First-principles data

the reaction cyclo[CCCH2CH2CCCH2CH]* + O* → cyclo[CCCH2CH2CCCHCH]* + OH* on Ru(0001) by optB88-vdW//rev-vdW-DF2 (remark: the same calculation in rev-vdW-DF2 missed its lab check) → activation barrier from reactants adsorbed at infinite separation 1.68 eV
reaction Rh(EtCp)(CO)2* + O* → Rh(EtCp)(CO)* + CO2* on Rh(111) by rev-vdW-DF2 (remark: this method missed its lab check) → activation barrier from reactants adsorbed at infinite separation 1.30 eV
the reaction MoF* + H* → Mo* + HF* on Si-terminated Mo5Si3(110) by RPBE//rev-vdW-DF2 (remark: the saddle is only one stage's, and another may be higher; DFT didn't follow the whole path; the saddle is mainly another motion than the bond's breaking) → activation barrier from reactants adsorbed at infinite separation 2.21 eV
reaction Ti(CH3)* + H* → Ti* + CH4* on Al-terminated γ-TiAl(110) by rev-vdW-DF2 (remark: this method missed its lab check; the saddle is only one stage's, and another may be higher; DFT didn't follow the whole path) → activation barrier from reactants adsorbed at infinite separation 0.90 eV
BH₃* + F* → BH₂* + HF* on Ir(111) predosed to 7.8 F per nm², 1.03 nm² cell by r2SCAN+rVV10//rev-vdW-DF2 (remark: the same calculation in rev-vdW-DF2 missed its lab check on clean surfaces' barriers) → activation barrier from reactants adsorbed at infinite separation 0.65 eV, TS energy shift, covered minus clean surface, gas-referenced 0.11 eV
surface reaction Al(CH₃)₃* + TiCl₄* ⟶ Al(CH₃)₃Cl* + TiCl₃* on the Al-terminated Al₃Ti(110) slab by RPBE//rev-vdW-DF2 (remark: further bonds break past the saddle) → activation barrier from reactants adsorbed at infinite separation 1.44 eV
surface reaction Al(CH₃)₃Cl* + RuCl(CO)₃* ⟶ Ru(CH₃)Cl(CO)₃* + Al(CH₃)₂Cl* on the Al-terminated RuAl(100) slab by RPBE//rev-vdW-DF2 (remark: an adsorbate has partly split) → activation barrier from reactants adsorbed at infinite separation 1.22 eV
surface reaction MoCl₄(ads) + SiCl₃(ads) → MoCl₃(ads) + SiCl₄(ads) on Si-terminated tetragonal MoSi₂(112) by RPBE//rev-vdW-DF2 (remark: the surface itself rearranges; only an estimate, as no saddle converged) → activation barrier from reactants adsorbed at infinite separation 1.64 eV
the reaction Mo(NH2)Cl* + H* → Mo(NH2)* + HCl* on Mo/N-terminated β-Mo2N(001) by rev-vdW-DF2 (remark: this method missed its lab check; the program warned about an electronic state; the saddle is only one stage's, and another may be higher; DFT didn't follow the whole path) → activation barrier from reactants adsorbed at infinite separation 2.98 eV
the reaction RuF5* + Si* → RuF4* + SiF* on Ru/Si-terminated CsCl-type RuSi(110) by r2SCAN+rVV10//rev-vdW-DF2 (remark: the same calculation in rev-vdW-DF2 missed its lab check; the barrier may be too low, as DFT didn't follow the whole path) → activation barrier from reactants adsorbed at infinite separation 0.80 eV
the reaction AlH3* + CuI* → AlH3I* + Cu* on Al-terminated θ-CuAl2(001) by r2SCAN+rVV10//rev-vdW-DF2 (remark: the same calculation in rev-vdW-DF2 missed its lab check) → activation barrier from reactants adsorbed at infinite separation 0.73 eV
the reaction Al(C2H5)3I* + TaI4* → Al(C2H5)2I* + Ta(C2H5)I4* on Al-terminated Al3Ta(110) by RPBE//rev-vdW-DF2 → activation barrier from reactants adsorbed at infinite separation 1.91 eV
surface reaction CH₂C(O)CHC(CH₂)O* + O* ⟶ CH₂C(O)CHC(CH)O* + OH* on the Mo(321) slab by RPBE//rev-vdW-DF2 → activation barrier from reactants adsorbed at infinite separation 1.36 eV
reaction Ni(acac)2* + H* → Ni(acac)* + Hacac* on Ni/Si-terminated NiSi(111), Hacac: acetylacetone (enol), acac: acetylacetonate by r2SCAN+rVV10//rev-vdW-DF2 (remark: the same calculation in rev-vdW-DF2 missed its lab check; an adsorbed state has a lower form, perhaps behind a barrier; only an estimate, as no saddle converged) → activation barrier from reactants adsorbed at infinite separation 1.01 eV
formation of Rh(CO)₂* and HCl* from RhCl(CO)₂* and H* on the Si-terminated (011) facet of MnP-type RhSi (b < a < c setting) by rev-vdW-DF2 (remark: this method missed its lab check) → activation barrier from reactants adsorbed at infinite separation 1.42 eV
surface reaction MoF₅* + SiH₃* ⟶ MoF₄* + SiH₃F* on the Si-terminated Mo₃Si(110) slab by r2SCAN+rVV10//rev-vdW-DF2 (remark: the same calculation in rev-vdW-DF2 missed its lab check) → activation barrier from reactants adsorbed at infinite separation 0.54 eV
Zn(C₂H₅)* + WCl₅* → Zn(C₂H₅)Cl* + WCl₄* on W(110) by RPBE//rev-vdW-DF2 (remark: close to its periodic image, so may depend on the cell's size; only an estimate, as no saddle converged; a reactant or product has no intact minimum) → activation barrier from reactants adsorbed at infinite separation 1.11 eV
elementary step HI* + O* → OH* + I* on IrAl(110) with mixed Al/Ir termination by optB88-vdW//rev-vdW-DF2 (remark: the same calculation in rev-vdW-DF2 missed its lab check; the top lies below the separated reactants or products) → activation barrier from reactants adsorbed at infinite separation -0.05 eV
the reaction CH3N(C)CH2CHCH2* + O* → CH3N(C)CH2CCH2* + OH* on Ni(111) by r2SCAN+rVV10//rev-vdW-DF2 (remark: the same calculation in rev-vdW-DF2 missed its lab check) → activation barrier from reactants adsorbed at infinite separation 1.26 eV
reaction CoCp(CO)2* + H* → Co(CO)2* + CpH* on Co/Si-terminated CoSi(100) by optB88-vdW//rev-vdW-DF2 (remark: the same calculation in rev-vdW-DF2 missed its lab check; only an estimate, as no saddle converged) → activation barrier from reactants adsorbed at infinite separation 1.22 eV
surface reaction CH₂CH* + O* ⟶ CH₂C* + OH* on the Cu(111) slab by rev-vdW-DF2 (remark: this method missed its lab check) → activation barrier from reactants adsorbed at infinite separation 0.91 eV
the reaction Ni(dmap)2* + H* → Ni(dmap)* + Hdmap* on Si-terminated NiSi2(111), Hdmap: 1-dimethylamino-2-propanol, dmap: 1-dimethylamino-2-propoxide by optB88-vdW//rev-vdW-DF2 (remark: the same calculation in rev-vdW-DF2 missed its lab check; the path may rise further; only an estimate, as no saddle converged) → activation barrier from reactants adsorbed at infinite separation 1.33 eV